First-principles data

1. self-trapped holes (a peroxide at charge +2) in amorphous In-Zn oxide (In:Zn = 5:1), E<sub>F</sub> = E<sub>CBM</sub>, with the perfect film as reference: HISS (remark: a learned potential made the glass; not checked against measurements, and a related check on crystals missed) standard deviation over sites of the formation energy at the VBM, charge +2 0.59 eV